Simulation summary

Q: What does HSE06 give for ZnHfTa2O8 in C2/c?
A: The net moment is 0.00 μB/atom.

Q: What does r²SCANh give for monoclinic PbZn16Sn7O32 in C2/m?
A: The net moment is 0.00 μB/atom.

Task: estimate the r²SCAN+rVV10 result for monoclinic TiSnO4 in P2/c.
Answer: net moment 0.00 μB/atom

Q: What does r2SCAN give for spinel CdAl2S4?
A: The net moment is 0.00 μB/atom.

Task: estimate the r²SCANh result for triclinic AcBi12Sc11O36 in P1.
Answer: net moment 0.00 μB/atom

Task: estimate the r²SCAN+rVV10 result for trigonal C17H23 in P-3.
Answer: net moment 0.00 μB/atom

Q: What does PBEsol give for monoclinic CuRh2Te4 in C2/m?
A: The net moment is 0.00 μB/atom.

Task: estimate the r2SCAN result for cubic NiZnSb in F-43m.
Answer: net moment 0.00 μB/atom

Q: What does r²SCAN+rVV10 give for YCd2Sc3Te8 in R-3m?
A: The net moment is 0.00 μB/atom.

Q: What does r2SCAN give for HfFe2B4 in Immm (remark: the magnetic order is undecided)?
A: The net moment is 0.71 μB/atom.

Task: estimate the r2SCAN result for cubic FeOs in Pm-3m.
Answer: net moment 0.00 μB/atom

Task: estimate the r²SCAN+rVV10 result for tetragonal CaCdGe2N4 in I-4.
Answer: net moment 0.00 μB/atom

Q: What does r2SCAN give for tetragonal MgSnN2 in P4_12_12?
A: The net moment is 0.00 μB/atom.

Q: What does HSE06 give for trigonal Sc2Ga4O9 in P-3c1?
A: The net moment is 0.00 μB/atom.

Q: What does LDA give for tetragonal Rh4Pt2Be5 in I4mm?
A: The net moment is 0.00 μB/atom.

Q: What does r2SCAN give for trigonal MnIrTe4 in P-3m1?
A: The net moment is 0.00 μB/atom.

Task: estimate the r2SCAN result for tetragonal Mg2Ir2Al in I4/mmm.
Answer: net moment 0.00 μB/atom

Q: What does r2SCAN give for trigonal In2Hf3N4 in P-3m1?
A: The net moment is 0.00 μB/atom.

Q: What does r2SCAN give for tetragonal Ba2ScInSnO3 in P4/nmm?
A: The net moment is 0.00 μB/atom.

Q: What does r²SCAN+U give for monoclinic KFeP2O7 in P2_1/c?
A: The net moment is 0.00 μB/atom.

Q: What does r2SCAN give for AcAl4 in Imma?
A: The net moment is 0.00 μB/atom.

Task: estimate the r²SCAN+rVV10 result for trigonal Sr2Ca5Zn2As2Se6 in P-3m1.
Answer: net moment 0.00 μB/atom

Q: What does r2SCAN give for trigonal Ho4Si2As3 in P-3m1 (remark: 4f moments left out)?
A: The net moment is 0.00 μB/atom.

Task: estimate the HSE06 result for triclinic In4Sn3O12 in P-1.
Answer: net moment 0.00 μB/atom